Computed values

| Crystal | System | Functional | Remark | ¹⁷O quadrupole coupling constant (C_Q) [MHz] |
|---|---|---|---|---|
| low-density non-crystalline InGaZnO4 (mass density 4.75 g/cm³) | O atom (bonded to 1 In, 1 Ga and 1 Zn; 2.81 Å from the defect) at interstitial H (charge -1; as H on metal; nearest metals Zn at 1.6 Å, Zn at 1.7 Å, Ga at 3.7 Å, In at 3.8 Å and Zn at 3.9 Å) | LAK on r2SCAN geometries | such values missed their lab check; a learned potential made the glass; usually not the lowest form at this charge; includes a lasting rearrangement of the glass | 4.37 |